DFT results

| formula | space group | theory | average electron effective mass [mₑ] |
|---|---|---|---|
| In2ScAl2N5 | No. 160 | GGA-PBEsol | 0.21 |
| CSi2O6 | No. 5 | DFT-LDA | 0.54 |